Computed values

r2SCAN+rVV10 predicts that RbLuBeSe3 (Cmcm) has a volume per atom of 26 Å^3/atom. r2SCAN meta-GGA predicts that Cm3NbO7 (No. 63) has a volume per atom of 14 Å^3/atom. r2SCAN meta-GGA gives Ta2AuC (No. 194) a volume per atom of 15 Å^3/atom. r2SCAN+rVV10 gives C8H18BBr2NO2 (No. 2) a volume per atom of 10 Å^3/atom. r2SCAN meta-GGA gives MnRu5Ga6 (Immm) a volume per atom of 14 Å^3/atom. r2SCAN+rVV10 predicts that KYZnTe3 (No. 63) has a volume per atom of 32 Å^3/atom. r2SCAN meta-GGA predicts that YAg7Ga5 (No. 44) has a volume per atom of 18 Å^3/atom. r2SCAN+rVV10 gives C12H20CuN10O6 (P-1) a volume per atom of 9 Å^3/atom.